Crystal, Symmetry, System, Theory, Remark, Result
MgScPtRh, "F-43m, #216", -, DFT-PBEsol, -, "direction-averaged ω_p 4.727 eV; product of resistivity and electron mean free path, averaged over directions 12.87 10⁻¹⁶ Ω m²; Voigt-Reuss-Hill Poisson ratio ν_VRH 0.373"
Pd5Cu, "P-62m, #189", -, DFT-PBEsol, -, "direction-averaged ω_p 4.194 eV; unscreened plasma energy in the basal plane 4.324 eV; intraband plasma energy for polarisation parallel to the c axis 3.921 eV; product of resistivity and electron mean free path, averaged over directions 7.286 10⁻¹⁶ Ω m²; basal-plane resistivity scaling figure of merit (ρ_0λ) 7.266 10⁻¹⁶ Ω m²; out-of-plane (c-axis) ρλ product 7.326 10⁻¹⁶ Ω m²"
SrCu4In, "F-43m, #216", -, DFT-PBEsol, -, "direction-averaged ω_p 4.728 eV; product of resistivity and electron mean free path, averaged over directions 12.82 10⁻¹⁶ Ω m²; Voigt-Reuss-Hill Poisson ratio ν_VRH 0.327; longitudinal wave velocity of the polycrystalline aggregate 4.180 km s⁻¹; transverse wave speed c_T in a polycrystalline solid 2.121 km s⁻¹; θ_D^el 280.2 K"
CaZn2SiAs, I4mm, -, DFT-PBEsol, -, "direction-averaged ω_p 5.243 eV; unscreened plasma energy in the basal plane 3.712 eV; intraband plasma energy for polarisation parallel to the c axis 7.410 eV; product of resistivity and electron mean free path, averaged over directions 14.65 10⁻¹⁶ Ω m²; basal-plane resistivity scaling figure of merit (ρ_0λ) 25.82 10⁻¹⁶ Ω m²; out-of-plane (c-axis) ρλ product 7.855 10⁻¹⁶ Ω m²"
LiNi, "R-3m, #166", -, DFT-PBEsol, -, "direction-averaged ω_p 4.159 eV; unscreened plasma energy in the basal plane 5.048 eV; intraband plasma energy for polarisation parallel to the c axis 0.964 eV; product of resistivity and electron mean free path, averaged over directions 13.87 10⁻¹⁶ Ω m²; basal-plane resistivity scaling figure of merit (ρ_0λ) 9.702 10⁻¹⁶ Ω m²; out-of-plane (c-axis) ρλ product 98.97 10⁻¹⁶ Ω m²"
inverse perovskite La3InO, -, -, DFT-PBEsol, -, "direction-averaged ω_p 3.933 eV; product of resistivity and electron mean free path, averaged over directions 17.23 10⁻¹⁶ Ω m²; Voigt-Reuss-Hill Poisson ratio ν_VRH 0.271; longitudinal wave velocity of the polycrystalline aggregate 4.183 km s⁻¹; transverse wave speed c_T in a polycrystalline solid 2.346 km s⁻¹; θ_D^el 265.2 K"
TaZnAg, "P4/nmm, #129", -, DFT-PBEsol, -, "direction-averaged ω_p 5.287 eV; unscreened plasma energy in the basal plane 5.911 eV; intraband plasma energy for polarisation parallel to the c axis 3.740 eV; product of resistivity and electron mean free path, averaged over directions 10.78 10⁻¹⁶ Ω m²; basal-plane resistivity scaling figure of merit (ρ_0λ) 8.777 10⁻¹⁶ Ω m²; out-of-plane (c-axis) ρλ product 19.82 10⁻¹⁶ Ω m²"
La3YO, "Pm-3m, #221", -, DFT-r2SCAN, -, "direction-averaged ω_p 4.028 eV; product of resistivity and electron mean free path, averaged over directions 15.00 10⁻¹⁶ Ω m²"
CaLa2InN, "P4/mmm, #123", fixed SrLa2InN cell, DFT-r2SCAN, doubtful, direction-averaged ω_p 1.923 eV; unscreened plasma energy in the basal plane 1.948 eV; intraband plasma energy for polarisation parallel to the c axis 1.873 eV
AuAg4In, "P3m1, #156", -, DFT-r2SCAN, -, "direction-averaged ω_p 7.534 eV; unscreened plasma energy in the basal plane 7.625 eV; intraband plasma energy for polarisation parallel to the c axis 7.350 eV; product of resistivity and electron mean free path, averaged over directions 10.75 10⁻¹⁶ Ω m²; basal-plane resistivity scaling figure of merit (ρ_0λ) 10.05 10⁻¹⁶ Ω m²; out-of-plane (c-axis) ρλ product 12.48 10⁻¹⁶ Ω m²"
MgSn3, I4/mmm, -, DFT-r2SCAN, -, "direction-averaged ω_p 8.615 eV; unscreened plasma energy in the basal plane 8.358 eV; intraband plasma energy for polarisation parallel to the c axis 9.108 eV; product of resistivity and electron mean free path, averaged over directions 8.768 10⁻¹⁶ Ω m²; basal-plane resistivity scaling figure of merit (ρ_0λ) 9.475 10⁻¹⁶ Ω m²; out-of-plane (c-axis) ρλ product 7.629 10⁻¹⁶ Ω m²"
La4O, "Pm-3m, #221", -, DFT-PBEsol, -, "direction-averaged ω_p 5.022 eV; product of resistivity and electron mean free path, averaged over directions 10.36 10⁻¹⁶ Ω m²"
Ag2PtCuAl2, "C2, #5", -, DFT-PBEsol, "doubtful: the cells may differ in a second way, such as a distortion that only some of them made, so their differences needn't come from the stated change", "direction-averaged ω_p 5.366 eV; product of resistivity and electron mean free path, averaged over directions 13.51 10⁻¹⁶ Ω m²"
Ti3WN2, "Imm2, #44", -, DFT-r2SCAN, -, "direction-averaged ω_p 3.168 eV; product of resistivity and electron mean free path, averaged over directions 14.99 10⁻¹⁶ Ω m²"
Ga2NAs, "R3m, #160", -, DFT-PBEsol, doubtful, direction-averaged ω_p 2.479 eV; unscreened plasma energy in the basal plane 2.798 eV; intraband plasma energy for polarisation parallel to the c axis 1.666 eV
LaYIr4, F-43m, -, DFT-r2SCAN, -, "direction-averaged ω_p 2.235 eV; product of resistivity and electron mean free path, averaged over directions 32.97 10⁻¹⁶ Ω m²"